Computed values

pristine m-HfO2(001), ordered monolayer of the amine C10H6F17N (R-NH2 → RNH2*, R = 1H,1H,2H,2H-perfluorodecyl), 3.79 molecules per square nanometre, with 1 in the computational cell by rev-vdW-DF2 (remark: not checked against measurements) → reaction energy per molecule relative to the uncoated surface and gas-phase molecules (negative = favorable) -2.18 eV, energy change per unit area on reaction of the gas with the uncoated surface (negative if energy is released) -8.3 eV/nm²
bare Ru(0001), ordered monolayer of the carboxylic acid C12H24O2 (R-COOH → RCOO* + ½ H2, R = undecyl), 5.29 molecules per nm², 1 per cell by optB88-vdW on rev-vdW-DF2 geometries (remark: not checked against measurements) → reaction energy per molecule relative to the uncoated surface and gas-phase molecules (negative = favorable) -2.57 eV
bare Cu(100), ordered monolayer of the phosphonic acid C12H11O3P (R-PO(OH)2 → RPO3H* + ½ H2, R = biphenyl-4-yl), 3.94 molecules per nm², 2 per cell by BEEF-vdW on rev-vdW-DF2 geometries (remark: not checked against measurements) → reaction energy per molecule relative to the uncoated surface and gas-phase molecules (negative = favorable) -1.86 eV, work function of the bare surface 4.74 eV
bare monoclinic WO3(001), ordered monolayer of the thiol C8H18S (R-SH → RS* + H*, R = octyl, H* on a surface anion), 1.84 molecules per nm², 1 per cell by BEEF-vdW on rev-vdW-DF2 geometries (remark: not checked against measurements; protons moved, so the layer isn't quite the equation's product) → reaction energy per molecule relative to the uncoated surface and gas-phase molecules (negative = favorable) -1.00 eV
silanol-terminated alpha-quartz SiO2(0001) (9.7 OH nm⁻², all geminal), ordered monolayer of the aminosilane C16H37NSi (O-H* + R-SiMe2(NMe2) → O-SiMe2R* + HNMe2, R = dodecyl), 3.25 molecules per square nanometre, with 2 in the computational cell by r2SCAN+rVV10 on rev-vdW-DF2 geometries (remark: not checked against measurements) → reaction energy per molecule relative to the uncoated surface and gas-phase molecules (negative = favorable) -1.09 eV
bare TiN(100) surface, ordered monolayer of the thiol C11H24S (R-SH → RS* + ½ H2, R = undecyl), 4.48 molecules per square nanometre, with 2 in the computational cell by BEEF-vdW on rev-vdW-DF2 geometries (remark: not checked against measurements) → reaction energy per molecule relative to the uncoated surface and gas-phase molecules (negative = favorable) -1.54 eV, work function of the bare surface 3.14 eV
pristine Ag(111), ordered monolayer of the carboxylic acid C9H18O2 (R-COOH → RCOO* + ½ H2, R = octyl), 3.97 molecules per square nanometre, with 2 in the computational cell by rev-vdW-DF2 (remark: not checked against measurements) → reaction energy per molecule relative to the uncoated surface and gas-phase molecules (negative = favorable) -0.83 eV, energy change per unit area on reaction of the gas with the uncoated surface (negative if energy is released) -3.3 eV/nm², work function of the bare surface 4.80 eV
pristine (101) face of TiO2 in the anatase structure, ordered monolayer of the alcohol C8H18O (R-OH → RO* + H*, R = octyl, H* on a surface anion), 2.58 molecules per square nanometre, with 1 in the computational cell by rev-vdW-DF2 (remark: not checked against measurements; protons moved, so the layer isn't quite the equation's product) → reaction energy per molecule relative to the uncoated surface and gas-phase molecules (negative = favorable) -1.52 eV, energy change per unit area on reaction of the gas with the uncoated surface (negative if energy is released) -3.9 eV/nm²
H:Si(100)-(2×1) with one Si–H bond per dimer atom, ordered monolayer of the alkyne C8H6 (Si-H* + R-C≡CH → Si-CH=CHR*, R = phenyl), 3.38 molecules per square nanometre, with 2 in the computational cell by rev-vdW-DF2 (remark: not checked against measurements) → reaction energy per molecule relative to the uncoated surface and gas-phase molecules (negative = favorable) -2.43 eV, energy change per unit area on reaction of the gas with the uncoated surface (negative if energy is released) -8.2 eV/nm²
bare (0001)-oriented α-Al2O3 substrate, ordered monolayer of the thiol C6H5F9S (R-SH → RS* + H*, R = 1H,1H,2H,2H-perfluorohexyl, H* on a surface anion), 3.41 molecules per square nanometre, with 2 in the computational cell by rev-vdW-DF2 (remark: not checked against measurements) → reaction energy per molecule relative to the uncoated surface and gas-phase molecules (negative = favorable) -1.95 eV, energy change per unit area on reaction of the gas with the uncoated surface (negative if energy is released) -6.6 eV/nm²
pristine W(110), ordered monolayer of the phosphonic acid C6H6F9O3P (R-PO(OH)2 → RPO3H* + ½ H2, R = 1H,1H,2H,2H-perfluorohexyl), 2.83 molecules per square nanometre, with 1 in the computational cell by optB88-vdW on rev-vdW-DF2 geometries (remark: not checked against measurements) → reaction energy per molecule relative to the uncoated surface and gas-phase molecules (negative = favorable) -3.17 eV
pristine Au(111), ordered monolayer of the carboxylic acid C13H26O2 (R-COOH → RCOO* + ½ H2, R = dodecyl), 3.92 molecules per square nanometre, with 2 in the computational cell by rev-vdW-DF2 (remark: not checked against measurements; without the herringbone reconstruction) → reaction energy per molecule relative to the uncoated surface and gas-phase molecules (negative = favorable) -0.65 eV, energy change per unit area on reaction of the gas with the uncoated surface (negative if energy is released) -2.5 eV/nm², work function of the bare surface 5.49 eV
pristine m-ZrO2(-111), ordered monolayer of the phosphonic acid C12H27O3P (R-PO(OH)2 → RPO3H* + H*, R = dodecyl, H* on a surface anion), 2.25 molecules per square nanometre, with 1 in the computational cell by BEEF-vdW on rev-vdW-DF2 geometries (remark: not checked against measurements; protons moved, so the layer isn't quite the equation's product) → reaction energy per molecule relative to the uncoated surface and gas-phase molecules (negative = favorable) -3.47 eV
bare Cu2O(111), ordered monolayer of the carboxylic acid C7H5F9O2 (R-COOH → RCOO* + H*, R = 1H,1H,2H,2H-perfluorohexyl, H* on a surface anion), 1.61 molecules per nm², 1 per cell by BEEF-vdW on rev-vdW-DF2 geometries (remark: not checked against measurements; a non-stoichiometric surface may be more stable; includes a rearrangement of the surface) → reaction energy per molecule relative to the uncoated surface and gas-phase molecules (negative = favorable) -1.93 eV
pristine Mo(110), ordered monolayer of the thiol C11H24OS (R-SH → RS* + ½ H2, R = 11-hydroxyundecyl), 3.58 molecules per square nanometre, with 1 in the computational cell by rev-vdW-DF2 (remark: not checked against measurements) → reaction energy per molecule relative to the uncoated surface and gas-phase molecules (negative = favorable) -3.50 eV, energy change per unit area on reaction of the gas with the uncoated surface (negative if energy is released) -12.5 eV/nm², work function of the bare surface 4.82 eV
bare Ta(110), ordered monolayer of the phosphonic acid C12H27O3P (R-PO(OH)2 → RPO3H* + ½ H2, R = dodecyl), 3.72 molecules per nm², 2 per cell by BEEF-vdW on rev-vdW-DF2 geometries (remark: not checked against measurements) → reaction energy per molecule relative to the uncoated surface and gas-phase molecules (negative = favorable) -3.30 eV, work function of the bare surface 5.00 eV
pristine Pt(111), ordered monolayer of the thiol C12H26S (R-SH → RS* + ½ H2, R = dodecyl), 3.75 molecules per square nanometre, with 1 in the computational cell by BEEF-vdW on rev-vdW-DF2 geometries (remark: not checked against measurements) → reaction energy per molecule relative to the uncoated surface and gas-phase molecules (negative = favorable) -1.92 eV, work function of the bare surface 5.91 eV